DFT results

When SrMgPH (space group R-3m) is calculated with r²SCAN, the energy spacing of the two uppermost valence bands is 0.02 eV.
We ran r²SCAN+rVV10 on lead zirconate (space group R-3) and found that its energy spacing of the two uppermost valence bands is 0.81 eV.
We ran r²SCAN on PtSi64 (space group P-43m) and found that its energy spacing of the two uppermost valence bands is 0.02 eV.
When K3HoBr6 (space group P21/c) is calculated with r²SCAN+rVV10, the energy spacing of the two uppermost valence bands is 0.00 eV.
When HgAu2Te2 (space group C2/m) is calculated with r²SCAN+rVV10, the energy spacing of the two uppermost valence bands is 0.85 eV.
We ran r²SCAN+rVV10 on Nd2(C2O4)3·6H2O (space group P-1) and found that its energy spacing of the two uppermost valence bands is 0.38 eV.
When zinc metavanadate (space group C2/c) is calculated with r²SCAN, the energy spacing of the two uppermost valence bands is 0.12 eV.
When Na6MgH8 (space group Fm-3m) is calculated with r²SCAN, the energy spacing of the two uppermost valence bands is 0.24 eV.
When K3NbBr2Cl6 (space group C2/m) is calculated with r²SCAN+rVV10, the energy spacing of the two uppermost valence bands is 0.01 eV.
We ran r²SCAN on TlAcW2O8 (space group C2/c) and found that its energy spacing of the two uppermost valence bands is 0.00 eV.
We ran r²SCAN+rVV10 on Cs2KBr3 (space group P-3m1) and found that its energy spacing of the two uppermost valence bands is 0.00 eV.
When In2GaI3 (space group Immm) is calculated with r²SCAN+rVV10, the energy spacing of the two uppermost valence bands is 0.83 eV.